Calculated properties

amorphous In-Ga oxide (In:Ga = 1:1), O atom (bonded to 2 In and 2 Ga; 3.16 Å from the defect) at interstitial H (charge -1; as a hydroxyl; nearest metals Ga at 2.5 Å, In at 2.6 Å, Ga at 2.8 Å, In at 3.2 Å and In at 3.3 Å) by HSE06 on r2SCAN geometries (remark: such values missed their lab check; a learned potential made the glass; metals trap two of the electrons, and in HSE06 such forms are almost never as stable as charge +1) => ¹⁷O C_Q 3.39 MHz
the gas-phase dissociation GaH3(OMe2) → GaH3 + Me2O by CCSD(T)//ωB97X-D3(BJ) (remark: not checked against measurements) => D_0 0.69 eV
an isolated pair of neutral Mg and W atoms, lowest electronic state found, spin-unrestricted by scalar-relativistic r2SCAN => number of excess majority-spin electrons at a distance of 0.7 Å 2, number of excess majority-spin electrons at a distance of 0.8 Å 2, number of excess majority-spin electrons at a distance of 0.9 Å 2, number of excess majority-spin electrons at a distance of 1 Å 2, number of excess majority-spin electrons at a distance of 1.1 Å 2, number of excess majority-spin electrons at a distance of 1.2 Å 2
In-Ga-Zn oxide (amorphous, 4:1:1 metal atomic ratio), O atom (bonded to 3 In and 1 Ga; 3.10 Å from the defect) at interstitial H (charge +1; as a hydroxyl; nearest metals In at 2.4 Å, In at 2.8 Å, In at 2.8 Å, In at 2.9 Å and Ga at 3.0 Å) by HSE06 on r2SCAN geometries (remark: such values missed their lab check; a learned potential made the glass; the sign means little, as η is near 1) => ¹⁷O C_Q 2.67 MHz
amorphous InGaZnO4 of low density (4.75 g/cm³), Ga atom (bonded to 4 O; 3.46 Å from the defect) at an O vacancy holding two H (charge 0; as two H on metals; the missing O was bonded to 1 In and 3 Zn; nearest metals Zn at 1.9 Å, In at 2.0 Å, Zn at 2.1 Å, Zn at 2.9 Å and Zn at 3.1 Å) by HSE06 on r2SCAN geometries (remark: such values missed their lab check; a learned potential made the glass; the sign means little, as η is near 1) => C_Q(⁷¹Ga) 33.7 MHz
layer of N adatoms on the (101̄5) surface of Ru, cell cross-section 1.35 nm^2 by optB88-vdW//rev-vdW-DF2 (remark: the surface itself rearranges; lies above a mixture of thinner and denser layers in rev-vdW-DF2) => average formation energy per adsorbate with respect to N₂ gas, 17.7 adsorbates/nm² 0.17 eV
bare (010) surface of NiSi (space group Pnma, b < a and b < c), surface Si atom (bonded to 4 Ni, and to C of the adsorbate; 0.2 Å above the adsorbate-free surface's top heavy atom) beside reacted CF2 (split into CF (on Ni and Si) and F (on Si)), adsorbed at a surface density of 0.89 × 10¹⁴ per cm² by r2SCAN on r2SCAN+rVV10 geometries (remark: the thin slab distorts; the surface is metastable, as it has a lower form; other products may be lower) => Bader effective charge of silicon in the ground state 1.07 e, Bader charge on core-ionised Si, counting the hole's positive charge 0.24 e
BuOH adsorbed on amorphous HfO2 with 6.7 OH per nm², molecularly adsorbed at 0.84 per nm² by r2SCAN+rVV10 (remark: one small patch, and a learned potential made the glass) => adsorbate charge state from Bader charge analysis (net charge, electron gain negative) 0.00 e, shift in the local vacuum level above the surface upon adsorption -0.42 eV
single V atom on free-standing graphene with a C monovacancy whose 3 edge atoms are substituted by N, as adsorbed by r2SCAN+rVV10 (remark: the spin state depends on the k-mesh) => μ_V (Hirshfeld) 2.65 Bohr magnetons, total spin magnetic moment 2.65 Bohr magnetons
In-Ga-Zn oxide (amorphous, 3:2:1 metal atomic ratio), O atom (bonded to 2 In and 1 Ga; 2.83 Å from the defect) at an O vacancy holding one H (charge +1; as H on metal; the missing O was bonded to 3 In and 1 Ga; nearest metals In at 1.9 Å, In at 2.2 Å, In at 2.6 Å, Ga at 2.7 Å and In at 3.8 Å) by DFT-r2SCAN (remark: such values missed their lab check; a learned potential made the glass) => ¹⁷O C_Q 5.32 MHz, EFG asymmetry parameter η 0.12
reaction Rh(EtCp)(cod)(g) + 9/4 CH3OH(g) → Rh(s) + 15/2 C2H4(g) + 9/4 CO(g), cod: 1,5-cyclooctadiene by optB88-vdW//rev-vdW-DF2 (remark: this method missed its lab check, putting depositions too far uphill) => electronic reaction energy ΔEr 5.71 eV, free energy of reaction, ΔGr, at 200 °C and a partial pressure of 1 bar for each gas -0.27 eV, free energy of reaction, ΔGr, at 300 °C and a partial pressure of 1 bar for each gas -1.38 eV, free energy of reaction, ΔGr, at 400 °C and a partial pressure of 1 bar for each gas -2.47 eV
gaseous Rh(EtCp)2, name: bis(ethylcyclopentadienyl)rhodium by ωB97M-V//ωB97X-D3(BJ) (remark: not checked against measurements) => vertical IP 4.81 eV, adiabatic IE 4.60 eV
F_i defect in amorphous Ga-Zn oxide, cation ratio Ga:Zn = 1:1, site where it relaxes to a fluoride ion in the -1 charge state, d(F–Zn) = 1.97, 2.08, 2.25 Å, EF = EC, μ_F = ½E(F₂) by HISS (remark: a learned potential made the glass; not checked against measurements; one site in one model) => E^f (q = -1) -3.88 eV
Mo_i in amorphous Ti₄₂Si₈N₅₀, optimized from starting points in the largest free-volume pockets, avg. over sites by DFT-r2SCAN (remark: a learned potential made the glass) => net atomic charge of Mo from Bader analysis, saddle point of the easiest hop 0.69 e, volume assigned to molybdenum by Bader partitioning at the transition state of the lowest-activation-energy hop 17.1 Å3, local magnetic moment of Mo at the transition state of the lowest-barrier jump 0.2 Bohr magnetons, nearest-neighbour distance of Mo at the saddle point of the lowest-barrier hop 2.05 Å
GaN(0001), with OH on three in four of the top Ga atoms and H2O on the rest, after adsorbing 7.6 HF per nm², 1.05 nm² cell by r2SCAN+rVV10 (remark: a rebuilt layer, which a real surface needn't reach; the polar slab has an unscreened field; the starting surface has a lower form) => ⟨q_Bader⟩ before modification, surface N sites taking up 1 added H -1.66 e, mean Bader charge of surface N bonded to 1 added H, after modification -1.50 e, average initial length of the N–Ga back bonds left unbroken by the modification, for surface N atoms that bond to 1 added H 1.943 Å, avg. N-Ga back bond length, modified surface, intact bonds, surface N with 1 added H 1.955 Å
polar orthorhombic (Pca21) ZrO2 with Y on 6.25% of the cation sites, Si on 3.12% of the cation sites and compensating vacancies on 1.56% of the O sites, stress-free, one quasi-random Zr29Y2SiO63 cell by r2SCAN+rVV10 => effective CN of Y 6.7, mean bond length of yttrium atoms 2.265 Å, effective CN of Zr 6.5, mean bond length of zirconium atoms 2.139 Å, effective CN of Si 4.0, mean bond length of silicon atoms 1.679 Å
HfZrO4 (Pc), La on Zr's site, an ordered alloy, in its lowest form at each charge by DFT-r2SCAN (remark: not checked against measurements) => defect relaxation volume in charge state -1 at EF = E_VBM 13.8 Å3, trace of the relaxation volume tensor for q = -1, EF at the CBM 11.7 Å3, linear strain dependence of the formation energy under in-plane biaxial tension on (001), defect charge -1, Fermi level pinned at the valence band edge -246 meV/%, strain sensitivity of the charged-state formation energy at the VBM, q = -1, uniaxial tensile stress along [100], signed per unit tensile strain -45 meV/%
amorphous ternary oxide containing gallium and zinc in a mole ratio of 1 to 2, Ga atom (with a share of the trapped electrons; neighbours O at 1.89, 1.91 and 1.96 Å; nearest metal Zn at 2.38 Å; 5.68 Å from the defect) at interstitial H (charge -1; as a hydroxyl; nearest metals Zn at 2.4 Å, Ga at 2.5 Å, Zn at 2.5 Å, Zn at 2.5 Å and Ga at 3.0 Å) by LAK ΔSCF on r2SCAN geometries (remark: not checked against measurements; a learned potential made the glass; metals trap two of the electrons, and in HSE06 such forms are almost never as stable as charge +1; without the cell's charged background, about 0.2 eV higher per unit of positive charge) => gallium 2p core-level binding energy minus its mean value in the film without defects -1.04 eV
TiN(111), with a full layer of O in the places of the next N, and H on one O in three, surface O atom (bonded to H and 3 Ti; level with the adsorbate-free surface's top heavy atom) beside adsorbed atomic H, coverage 1.08 per nm² by r2SCAN+rVV10 (remark: an idealized termination; at best metastable, as a reacted form is lower) => length of the O–H bond 0.96 Å, shortest O-Ti bond distance 2.12 Å, max. O-Ti bond distance 2.13 Å
gas-phase dissociation WOCl4(SMe2)⁻ → WOCl4⁻ + Me2S by ωB97M-V//ωB97X-D3(BJ) (remark: not checked against measurements; far from the other functionals) => dissociation energy (T = 0 K) 0.46 eV
C14 Laves phase ZrRu₂, r²SCAN geometry by DFT-HSE06 => product of bulk resistivity and electron mean free path for current along a, with constant mean free path 17.7 ×10⁻¹⁶ Ω m², ρ₀λ product along c (constant mean free path approximation) 13.7 ×10⁻¹⁶ Ω m², ρ×λ figure of merit (constant mean free path, from the isotropic average of the conductivity tensor) 16.1 ×10⁻¹⁶ Ω m²
c-BN, antimony-for-boron substitution (Sb_{B}), charge state 0, 1×10²⁰ defects per cm³ by HSE06 (partly with r2SCAN force constants) + T-matrix and Boltzmann transport (remark: the same calculation in r2SCAN missed its lab check; from a small supercell, whose images affect the defect strongly) => lattice thermal conductivity at 300 K with defect scattering from the mass difference only 346 W m⁻¹ K⁻¹, lattice thermal conductivity at 300 K with defect scattering from force-constant changes only 340 W m⁻¹ K⁻¹
Al(N(CH3)2)Cl2 adsorbed on Al/Rh-terminated RhAl(110) by rev-vdW-DF2 (remark: this method missed its lab check) => chemisorption or physisorption energy (negative if bound) -2.37 eV, formation energy (reference states: Al(s), CH₄(g), NH₃(g), HCl(g), H₂(g)) -2.91 eV
In-Ga-Zn oxide (amorphous, 10:1:1 metal atomic ratio), O atom (bonded to 2 In and 1 Ga; 3.92 Å from the defect) at an O vacancy (charge +2; the missing O was bonded to 4 In; nearest metals In at 2.2 Å, In at 2.5 Å, In at 2.6 Å, In at 2.6 Å and In at 3.7 Å) by LAK on r2SCAN geometries (remark: such values missed their lab check; a learned potential made the glass) => ¹⁷O C_Q 2.31 MHz
gaseous CO2, name: carbon dioxide by r2SCAN-D4//ωB97X-D3(BJ) => adiabatic IE 13.55 eV
the gas-phase reaction La(NEtMe)3 + NH3 → La(NH2)(NEtMe)2 + HNEtMe by CCSD(T)//PBE0-D3(BJ) (remark: not checked against measurements) => reaction enthalpy ΔHr at T = 298 K 0.9 kJ mol⁻¹
MgAl₂O₄ spinel (Fd3̄m), sodium-for-magnesium substitution (Na_{Mg}) by DFT-HSE06 (remark: a lower state may be missing; a further charge may be stable; not checked against measurements) => lowest stable net charge -1 e
face-centred cubic Ir(111) / F / face-centred cubic Ir(111) stack with F at 3.5 × 10¹⁴ cm⁻², stack order bottom → top, close-packed atomic rows parallel, both electrodes aligned by DFT-PBEsol (remark: the same calculation in r2SCAN missed its lab check; an idealized interface) => work of separation along the weakest cleavage plane 3.94 J m-2
a-SiO₂ with 4.1 surface OH sites per nm², band of the bend of OH bonded to Si (mixed with the Si-O stretch of OH bonded to Si; motion of the slab's own bonds; the higher in wavenumber of 2 such; 2 modes per cell) at the reacting site before the step O-H* + O-SiCl3* → (O)2SiCl2* + HCl (earlier: SiCl4 binds at O-H and loses Cl as HCl), supercell cross-section 1.5 nm² by DFT-PBEsol (remark: not checked against measurements; one small patch, and a learned potential made the glass) => IR intensity per cell with the field normal to the surface 110 km/mol
BaTiO₃ (perovskite, 8 f.u. cell, 5 Sn in place of Ti), one quasi-random cell, stress-free, space group Amm2, pseudocubic axes a ≤ b ≤ c by r2SCAN+rVV10 (remark: not checked against measurements; includes local shifts around the defects) => mean Ti polar displacement along the a axis 0.000 Å, average Ti polar off-centering along b 0.094 Å, average polar displacement of Ti along c 0.094 Å, polarization P from ionic displacements and formal charges 7.7 μC/cm2
tetragonal PbTiO₃, copper-for-lead substitution (Cu_{Pb}), best-case growth conditions for incorporation, μ_Cu = 0 eV and μ_Pb = -1.12 eV with the elemental standard states as zero by r2SCAN with HSE06 band edges (remark: not checked against measurements) => formation energy in the +1 charge state with the Fermi level at the valence band maximum 0.02 eV, formation energy in the 0 charge state with the Fermi level at the valence band maximum 0.68 eV, formation energy in the -1 charge state with the Fermi level at the valence band maximum 2.84 eV, formation energy ΔEf with the Fermi level at the center of the bandgap 0.68 eV
fluorinated α-Al2O3(0001), with 10.2 F per nm², reaction Al* + F* + H2(g) → AlH* + HF(g) at a top Al atom (originally bonded to 3 F and 3 O), in a rebuilt form of the surface, 1.37 nm² cell by r2SCAN+rVV10 (remark: not checked against measurements; a state may be metastable; the starting site has a lower form; the surface has many rebuilt forms, and lower ones may exist) => reaction energy of the ligand's uptake 1.88 eV